We ran r2SCAN on intermetallic Y$_{3}$Mg$_{4}$Al$_{2}$ in No. 12 and found that its average Mg-site bond length (3 nearest neighbors) is 2.884 Å.